clean (110)-oriented NiAl surface, HfCl4 adsorbed on a full inhibitor layer of aniline (bound by aniline → C6H6N* + ½ H2; 4.3 per nm²), slab cell with a surface area of 0.92 nm² | transition-state theory on r2SCAN+rVV10 (remark: not checked against measurements; with estimated vibrations) | log10[k_des,mol (s⁻¹)] at 150 °C: 12.7
clean (0001) facet of α-phase Al2O3, ordered monolayer of the carboxylic acid C7H6O2 (R-COOH → RCOO* + H*, R = phenyl, H* on a surface anion), packing density 2.56 molecules/nm², 1 per supercell | rev-vdW-DF2 | average number of bonds formed with the substrate: 1 per molecule | bond distance between the adsorbate O and the surface Al: 1.76 Å
gaseous WO2(OEt)2, name: diethoxodioxotungsten | ωB97M-V//ωB97X-D3(BJ) | W 5d weight in the excess-electron MO of the relaxed anion: 63 % | O 2p weight in the excess-electron MO of the relaxed anion: 18 % | W 6s weight in the excess-electron MO of the relaxed anion: 10 % | contribution from outside the free atoms' occupied shells to the extra electron's orbital in the optimised anion: 5 % | root-mean-square orbital radius r_rms of the excess electron (relaxed anion): 1.6 Å
wurtzite zinc(II) oxide [P63mc, No. 186], Ge at the Zn position (GeZn), most stable configuration of each charge state | HSE06 (remark: not checked against measurements) | relaxation volume in charge state +2 with the Fermi level at the valence band maximum: 5.7 Å^3 | defect relaxation volume in charge state +2 at E_F = E_CBM: 10.9 Å^3 | dE_f/dε_∥ ((001) biaxial strain, tension positive, charge state +2, E_F = E_VBM): -85 meV/% | strain derivative of the defect formation energy under uniaxial tension along [100], charge state +2, Fermi level at the VBM: -24 meV/%
a single Mo adatom on one layer of pseudomorphic Zn on Cu(100) | RPBE (remark: not checked against measurements; the adatom is metastable, as it's lower once it enters or rearranges the surface; the adatom is partly embedded, or the surface buckles under it; probably depends on the cell's size; the added element's arrangement is assumed) | E_exch, barrier for swapping with a top-layer atom: 0.402 eV
gas-phase reaction CF3I → CF3 + I | a collision-limit estimate on r2SCAN-D4//PBE0-D3(BJ) (remark: not checked against measurements) | upper bound on log10(k∞/s⁻¹) at 200 °C: -6.1 | upper bound on log10(k∞/s⁻¹) at 300 °C: -2.1 | upper bound on log10(k∞/s⁻¹) at 400 °C: 0.6
Cr + Y system (two neutral atoms in free space), lowest state found, referenced to the free atoms | scalar-relativistic CCSD(T) (remark: not checked against measurements; less sure, as one determinant describes the pair poorly) | energy relative to the separated atoms at R = 1.6 Å: 5.396 eV
SiClOCH(CH3)2* → CH3CH(CH3)O* + SiCl* on Si-terminated C54-TiSi2(111) | r2SCAN+rVV10//rev-vdW-DF2 (remark: the same calculation in rev-vdW-DF2 missed its lab check) | E_a from the adsorbed reactant: 0.77 eV
α-quartz silicon dioxide [P3221, No. 154], Al–As complex (AlSi–AsSi), q = -1, S = 1/2, approximately C1 symmetry | PBEsol on HSE06 geometries (remark: this charge is never the stable one) | total spin population on the Al atoms: 0.00 electrons | total spin population on the As atoms: 0.38 electrons | total spin population on the O atoms: 0.60 electrons | total spin population on the Si atoms: 0.02 electrons
(100) silicon with a 2×1 dimer reconstruction and every dimer atom singly F-terminated, etch step (*Si)2(*SiF)SiF + HF(g) → (*Si)(*SiF)SiF2 + *SiH (HF breaking the Si-Si back bond; doped with P; P in place of a subsurface Si, two bonds from the site), 1.18 nm² slab model | r2SCAN+rVV10 (remark: a state is metallic, and so sensitive to the k-mesh) | zero-point vibrational energy (ZPVE) correction to the barrier height from the adsorbed state: -0.11 eV | ΔZPE (separated reactants → TS): -0.06 eV | ΔZPE_ads (before reaction): 0.05 eV
M-phase (P21/c) HfO2 (010) film with 6 layers of metal ions and vacuum on both sides, clean slab with optimized in-plane lattice vectors, areas as cleaved | LDA on r2SCAN+rVV10 geometries (remark: not checked against measurements) | surface energy σ (mean of both faces): 1.64 J/m² | ΔE vs. bulk monoclinic (P21/c): 450.3 meV per cation | absolute vacuum-level difference between the two surfaces: 0.00 eV
hydroxylated m-ZrO2(-111), bridging OH coverage 4.5 nm⁻², reaction C4H9S* + H* → BuSH at a full inhibitor layer of butanethiol (bound by BuSH + OH* → C4H9S* + H2O; 3.0 per nm²), slab cell with a surface area of 1.33 nm² | transition-state theory on ωB97M-V//r2SCAN+rVV10 (remark: r2SCAN+rVV10 missed its lab check on layers' densities and losses; the loss may only thin the layer) | log10 of net reaction events per site per second at 150 °C, disregarding competing reactions: -5.0 | log10 of net reaction events per site per second at 250 °C, disregarding competing reactions: -0.5 | log10 of net reaction events per site per second at 350 °C, disregarding competing reactions: 2.5 | log10 of net reaction events per site per second at 450 °C, disregarding competing reactions: 4.7
amorphous In2O3, In atom (bonded to 6 O at 2.03 to 2.59 Å), defect-free, quenched sample 4 | r2SCAN with semicore states (remark: such values missed their lab check, which had only other elements; a learned potential made the glass) | quadrupole coupling constant C_Q of ¹¹⁵In: -284 MHz
clean Mo(110) single-crystal surface, ordered monolayer of the carboxylic acid C12H24O2 (R-COOH → RCOO* + ½ H2, R = undecyl), packing density 4.09 molecules/nm², 2 per supercell | r2SCAN+rVV10 on rev-vdW-DF2 geometries (remark: not checked against measurements; a carboxylate has bent over, and binds through its carbon too) | ΔE_rxn per molecule (vs uncoated surface + gas, negative if favourable): -3.30 eV
α-SnO [P4/nmm], interstitial H | HSE06 (remark: this charge state isn't settled) | d_NN(H–Sn) at q = +1: 1.71 Å
gaseous SiCl2(NiPr2), name: dichloro(diisopropylamido)silicon | B2GP-PLYP-D3(BJ)//ωB97X-D3(BJ) (remark: not checked against measurements) | first vertical ionization energy: 7.41 eV | adiabatic ionization energy: 6.31 eV | E(neutral) − E(anion) with both at the neutral equilibrium geometry: 1.03 eV | adiabatic electron affinity EA_ad: 2.24 eV | vertical electron detachment energy of the anion: 3.09 eV